DFT results

At the binary-encounter-Bethe (BEB) theory on Hartree-Fock orbitals with an ωB97M-V threshold level, gaseous IrF3(OH) (name: trifluoro(hydroxo)iridium) (remark: not checked against measurements; its ionization threshold is unsure; Hartree-Fock's electronic state may differ from DFT's) shows a total EI cross section (100 eV) of 8.28 Å², a total EI cross section (200 eV) of 7.65 Å², a total EI cross section (500 eV) of 5.09 Å² and a total EI cross section (1000 eV) of 3.25 Å².
At the binary-encounter-Bethe (BEB) theory on Hartree-Fock orbitals with an ωB97M-V threshold level, gaseous GeHMeCl2 (name: dichloro(methyl)germane) (remark: not checked against measurements) shows a total EI cross section (100 eV) of 11.8 Å², a total EI cross section (200 eV) of 9.10 Å², a total EI cross section (500 eV) of 5.20 Å² and a total EI cross section (1000 eV) of 3.11 Å².
According to binary-encounter-Bethe (BEB) theory on Hartree-Fock orbitals with an ωB97M-V threshold, gaseous HfCl4(NCMe) (name: (acetonitrile)tetrachlorohafnium) (remark: not checked against measurements; Hartree-Fock's electronic state may differ from DFT's) has a total EI cross section (100 eV) of 21.1 Å², a total EI cross section (200 eV) of 16.6 Å², a total EI cross section (500 eV) of 9.64 Å² and a total EI cross section (1000 eV) of 5.82 Å².
According to binary-encounter-Bethe (BEB) theory on Hartree-Fock orbitals with an ωB97M-V threshold, gaseous ZnEtCl (name: chloro(ethyl)zinc) (remark: not checked against measurements) has a total EI cross section (100 eV) of 11.0 Å², a total EI cross section (200 eV) of 8.97 Å², a total EI cross section (500 eV) of 5.51 Å² and a total EI cross section (1000 eV) of 3.45 Å².
At the binary-encounter-Bethe (BEB) theory on Hartree-Fock orbitals with an ωB97M-V threshold level, gaseous MoSCl4 (name: tetrachlorosulfidomolybdenum) (remark: not checked against measurements; Hartree-Fock's electronic state may differ from DFT's) shows a total EI cross section (100 eV) of 18.6 Å², a total EI cross section (200 eV) of 14.5 Å², a total EI cross section (500 eV) of 8.39 Å² and a total EI cross section (1000 eV) of 5.05 Å².
At the binary-encounter-Bethe (BEB) theory on Hartree-Fock orbitals with an ωB97M-V threshold level, gaseous hfac (name: the neutral radical of the hexafluoroacetylacetonato ligand) (remark: not checked against measurements) shows a total EI cross section (100 eV) of 14.5 Å², a total EI cross section (200 eV) of 13.4 Å², a total EI cross section (500 eV) of 8.91 Å² and a total EI cross section (1000 eV) of 5.69 Å².
According to binary-encounter-Bethe (BEB) theory on Hartree-Fock orbitals with an ωB97M-V threshold, gaseous AsF2Cl (name: chlorodifluoroarsine) (remark: not checked against measurements) has a total EI cross section (100 eV) of 7.48 Å², a total EI cross section (200 eV) of 6.32 Å², a total EI cross section (500 eV) of 3.91 Å² and a total EI cross section (1000 eV) of 2.42 Å².
According to binary-encounter-Bethe (BEB) theory on Hartree-Fock orbitals with an ωB97M-V threshold, gaseous Ga(OH)3 (name: trihydroxogallium) (remark: not checked against measurements) has a total EI cross section (100 eV) of 7.93 Å², a total EI cross section (200 eV) of 7.01 Å², a total EI cross section (500 eV) of 4.59 Å² and a total EI cross section (1000 eV) of 2.94 Å².